Simulation summary

ZrScTi2V2Ru2 (P-4m2); PET-OMat-S (machine-learned potential); average volume per atom: 16.6 A^3/atom
Co2Cu2Ni (P-1, no. 2); PBEsol+DMFT; largest local d moment surviving at long times in the paramagnet: 1.129 μB; max. d-shell μ_inst: 1.679 μB; quasiparticle mass enhancement: 3.035
IBr3 (P-1, no. 2), at p = 3 GPa; r2SCAN+D3(BJ); hole eff. mass (directional harmonic avg.): 1.660 m0
YSc3Pd8Cu4 (Immm, no. 71); WC; mean density of states in a window of roughly ±0.4 eV centred on EF: 0.327 states/eV per atom
Ti2Ru8Zn3InGa2 (I4/mmm, no. 139); DFT (PBEsol); formation energy per atom: -0.20 eV atom⁻¹
Lu6TeO12 (R-3, no. 148); HSE06 hybrid DFT (remark: doubtful: two programs disagree under PBEsol); calculated band gap Eg: 4.62 eV
Kr (Im-3m); PET-MAD-S 1.6+D3(BJ) (machine-learned potential); average volume per atom: 48.4 A^3/atom
SrPtSn (P213, no. 198); MACE-MPA-0 (machine-learned potential); formation energy per atom: -0.79 eV atom⁻¹
Rb2NaHoF6 (I4/m); r2SCAN+SOC; magnetic moment: 0.40 μB/atom
MnGaGe (P4/nmm, no. 129), ε_biax = +3.6% in the (001) plane, all other strains zero; rSCAN; calculated band gap Eg: 0.00 eV
C12H12N2Te2 (P-1, no. 2), at p = 3 GPa; r2SCAN+D3(BJ)-ATM; hole eff. mass (directional harmonic avg.): 0.906 m0
Mn2Ir3Ge (P63/mmc); DFT (PBEsol) (remark: not the ground state); mean density of states in a window of roughly ±0.4 eV centred on EF: 0.776 states/eV per atom; spin polarization near EF: 14.31 %; arithmetic mean of the Voigt and Reuss shear moduli: 39.49 GPa; VRH-averaged elastic modulus E: 111.4 GPa; elastic stiffness constant C11: 321.4 GPa; elastic stiffness constant C12: 168.3 GPa
Nb6FePd (Pm-3); r2SCAN meta-GGA; bulk elastic modulus: 203 GPa
PdAuAl2 (P-3m1, no. 164); r2SCAN meta-GGA; mean density of states in a window of roughly ±0.4 eV centred on EF: 0.402 states/eV per atom
GeI3 (R-3, no. 148); HSE06+D3; calculated minimum direct band gap: 3.006 eV; hole eff. mass (directional harmonic avg.): 1.440 m0
IrCu5 (R32, no. 155), -0.75% (10-10) biaxial strain; r2SCAN meta-GGA; average volume per atom: 12.0 A^3/atom